With DFT (r2SCAN), we obtain for GeNb(PO4)3 (space group R3c) (remark: has imaginary modes) a most negative phonon frequency of -41 cm-1 and a max. phonon frequency of 1289 cm-1.